A substitutional Y impurity (YAu) in cubic Au (Im-3m, #229) (1 out of 32) was studied in DFT-r2SCAN (remark: doubtful), where its ΔE_sub equals -2.76 eV.
Cd substituting for Ga (site 2 of 3) in In2Ga3P3As2 (Cm) (1 in 9) was studied in DFT (LDA) (remark: doubtful: it includes the strain energy of another functional's geometry), where its ΔE_sub equals 0.89 eV.